formula & system & method & remark & transition level above valence band of amorphous Si3N4 (+2/0) [eV] \\
\hline
an N vacancy near the interface of SiO2 on Si3N4 (model 2) & 6.3 Å into the amorphous Si3N4 from interface 2, at a site bonded to 3 Si & r2SCAN meta-GGA & one site in one model; a metastable level in HSE06; the glass itself may hold the carrier; the same calculation in HSE06 missed its lab check & 0.79 \\